Simulation summary

* TiAl (101) in contact with K-terminated KMgF3 (001): r2SCAN+rVV10 (remark: the interface didn't stay intact; this method failed a lab check: a work of adhesion's change between two substrates) work of separation (WoS) 0.42 J/m2, metal–substrate work of adhesion Wa (not exceeding 2σ_metal) 0.42 J/m2, Young–Dupré contact angle 143 deg
* Sn (100) in contact with tetragonal zirconia-type ZrO2 (101): r2SCAN+rVV10 (remark: this method failed a lab check: a work of adhesion's change between two substrates) work of separation (WoS) 0.53 J/m2, metal–substrate work of adhesion Wa (not exceeding 2σ_metal) 0.53 J/m2, Young–Dupré contact angle 97 deg
* orthorhombic Ir3Si4 (100) on orthorhombic TiP2S6 (100): r2SCAN+rVV10 (remark: this method failed a lab check: work of separation) work of interfacial separation 0.87 J/m2
* V (110) in contact with polar orthorhombic hafnia-type ZrO2 (110): r2SCAN+rVV10 (remark: this method failed a lab check: a work of adhesion's change between two substrates) work of separation (WoS) 2.53 J/m2, metal–substrate work of adhesion Wa (not exceeding 2σ_metal) 2.53 J/m2, Young–Dupré contact angle 98 deg
* Ag (001) in contact with CaTiO3 (100): r2SCAN+rVV10 (remark: this method failed a lab check: a work of adhesion's change between two substrates) work of separation (WoS) 0.73 J/m2, metal–substrate work of adhesion Wa (not exceeding 2σ_metal) 0.73 J/m2, Young–Dupré contact angle 116 deg
* cubic MgAu (110) on cubic Y2O3 (110): r2SCAN+rVV10 (remark: this method failed a lab check: work of separation) work of interfacial separation 1.16 J/m2
* monoclinic Cu6Sn5 (001)/B3 AlSb (110) stack: r2SCAN+rVV10 with HSE06 band edges (remark: this method failed a lab check: a barrier's change between two metals on one substrate) n-type barrier height 1.10 eV, p-type barrier height 0.46 eV
* B2 TmTl (111) on monoclinic Ag2SiS3 (10-1): r2SCAN+rVV10 shortest interatomic distance across the interface 2.62 Å, interface dipole barrier -1.08 eV